Calculations on a zinc-on-gallium antisite in InGaZnO<sub>4</sub> (space group P2/m, No. 10) (row-ordered Ga/Zn, charge state +1, S = 1, approximately Cs symmetry) with PBEsol on HSE06 geometries yield an integrated spin density summed over all Ga sites of -0.01 electrons, an integrated spin density summed over all In sites of -0.01 electrons, an integrated spin density summed over all O sites of 1.77 electrons and an integrated spin density summed over all Zn sites of 0.24 electrons.